Computed values

crystal  space group  case  method  remark  result
Ru2Si  Pnma  free-standing (001) nanofilm (thickness 0.99 nm), slab of 16 atomic planes cleaved to leave Si 0.24 Å above the underlying Ru plane on each face, conduction along [010] at 300 K  PBEsol + non-self-consistent spin-orbit coupling on rescaled r2SCAN geometries  not checked against measurements  ballistic conductance per width (Fermi level shifted by -0.2 eV) 9.55 G₀/nm; ballistic conductance per width (Fermi level shifted by -0.1 eV) 9.91 G₀/nm; ballistic conductance per width (Fermi level shifted by +0.1 eV) 8.43 G₀/nm; ballistic conductance per width (Fermi level shifted by +0.2 eV) 9.41 G₀/nm
monoclinic ZrO2  -  Zr self-interstitial (Zr(i)), charge -1, spin 1/2, about C1 symmetry, nucleus: Zr with 7 O at 2.10 to 2.36 Å and 1 Zr at 2.63 Å, 5.11 Å from the atom with the most spin  r2SCAN on HSE06 geometries  not checked against measurements  quadrupole coupling eQVzz/h of ⁹¹Zr 40.2 MHz